Crystal	Case	Method	Remark	Result
monoclinic (P21/c) Hf0.5Zr0.5O2 with Si on 6.25% of the cation sites	clamped to the polar phase's (001) plane at -3% biaxial strain, in its own lowest orientation, one quasi-random Hf15Zr15Si2O64 cell	r2SCAN+rVV10	the monoclinic phase is strongly distorted	mean Born effective charge on Si atoms 4.14 e; mean Born effective charge on Hf atoms 5.19 e; mean Born effective charge on Zr atoms 5.27 e; mean Born effective charge on O atoms -2.58 e
(Si, Ti) co-doped monoclinic ZrO₂ (P21/c) with 6.25% Si and 6.25% Ti on the cation sites	stress-free, one quasi-random Zr28Si2Ti2O64 cell	r2SCAN+rVV10	the monoclinic phase is strongly distorted	mean Born effective charge on Si atoms 4.07 e; mean Born effective charge on Zr atoms 5.29 e; mean Born effective charge on Ti atoms 5.23 e; mean Born effective charge on O atoms -2.61 e
ZrO₂ in the tetragonal P42/nmc phase with 6.25% silicon substitution on the cation sublattice	clamped to the polar phase's (111) plane at +3% biaxial strain, in its own lowest orientation, one quasi-random Zr30Si2O64 cell	r2SCAN+rVV10	the tetragonal cell is distorted, and is tetragonal only on average	mean Born effective charge on Si atoms 3.80 e; mean Born effective charge on Zr atoms 5.34 e; mean Born effective charge on O atoms -2.62 e
HfO₂ in the tetragonal P42/nmc phase with 6.25% silicon substitution on the cation sublattice	clamped to the polar phase's (001) plane at +3% biaxial strain, in its own lowest orientation, one quasi-random Hf30Si2O64 cell	r2SCAN+rVV10	the tetragonal cell is distorted, and is tetragonal only on average	mean Born effective charge on Si atoms 3.92 e; mean Born effective charge on Hf atoms 5.06 e; mean Born effective charge on O atoms -2.49 e
tetragonal (P42/nmc) ZrO2 with Si on 12.5% of the cation sites, with the dopants filling adjacent cation planes in turn, normal to the polar phase's a axis	stress-free, Zr28Si4O64 cell	r2SCAN+rVV10	the tetragonal cell is distorted, and is tetragonal only on average	mean Born effective charge on Si atoms 3.81 e; mean Born effective charge on Zr atoms 5.34 e; mean Born effective charge on O atoms -2.57 e
Si-doped monoclinic HfO₂ (P21/c) with 6.25% of cation sites substituted	stress-free, one quasi-random Hf30Si2O64 cell	r2SCAN+rVV10	-	mean Born effective charge on Si atoms 4.08 e; mean Born effective charge on Hf atoms 5.11 e; mean Born effective charge on O atoms -2.52 e
t-phase (P42/nmc) ZrO₂ with Si dopants on 6.25% of cation sites and non-charge-compensating vacancies on 1.56% of O sites	stress-free, one quasi-random Zr30Si2O63 cell	r2SCAN+rVV10	-	mean Born effective charge on Si atoms 3.68 e; mean Born effective charge on Zr atoms 5.36 e; mean Born effective charge on O atoms -2.67 e
orthorhombic Pca2_1 HfO₂ doped with Si on 6.25% of the cation sites, with uncompensated vacancies on 3.12% of the O sites	stress-free, one quasi-random Hf30Si2O62 cell	r2SCAN+rVV10	-	mean Born effective charge on Si atoms 4.38 e; mean Born effective charge on Hf atoms 5.05 e; mean Born effective charge on O atoms -2.59 e
t-phase (P42/nmc) HfO₂ with Si dopants on 3.12% of cation sites and non-charge-compensating vacancies on 3.12% of O sites	stress-free, one quasi-random Hf31SiO62 cell	r2SCAN+rVV10	the cell is held, and may deform if free	mean Born effective charge on Si atoms 3.71 e; mean Born effective charge on Hf atoms 5.17 e; mean Born effective charge on O atoms -2.65 e
HfO₂ in the tetragonal P42/nmc phase with 18.8% silicon substitution on the cation sublattice	stress-free, one quasi-random Hf26Si6O64 cell	r2SCAN+rVV10	the tetragonal cell is distorted, and is tetragonal only on average	mean Born effective charge on Si atoms 3.92 e; mean Born effective charge on Hf atoms 5.12 e; mean Born effective charge on O atoms -2.45 e